Calculated properties

V_O near the Al2O3/In0.5Ga0.5As(001) interface (As-terminated In0.5Ga0.5As), depth 1.8 Å into a-Al2O3 above interface 1, the upper In0.5Ga0.5As(001) face with As termination, bonded to 4 Al
functional: HSE06
remark: one site in one model; one charge is only metastable; the carrier is trapped on other atoms nearby; this method missed its lab check
vertical level above valence band of In0.5Ga0.5As (charge +1 to 0): 0.24 eV
relaxation energy after the vertical transition (charge +1 to 0): 0.55 eV
mass-weighted displacement ΔQ between the charge states (+1/0): 6.5 amu^½ Å